DFT results

compound & space group & method & result \\
\hline
Cu$_{2}$YLiP$_{2}$ & P$\bar{3}$m1 & PBEsol & line resistivity at 8 nm linewidth and 300 K (square cross-section) 92.6 uOhm cm \\
KI$_{5}$O$_{12}$ & C2 & DD-r²SCANH with spin-orbit coupling & computed band-gap energy 4.7 eV \\
BaCd & Pm-3m & PBEsol & ω$_{log}$ 6.7 meV; clean-limit London penetration depth 50 nm; superconducting coherence length in the clean limit 3126 nm; λ⟨ω²⟩ 26 meV²; clean-limit depairing current density 1 MA/cm² \\
KICl$_{4}$ & I4/mcm & r²SCAN+rVV10 & density 2.78 g/cm³; signed distance to the hull of all other phases (positive above) -55 meV atom⁻¹; atomization energy per atom 2.32 eV/atom \\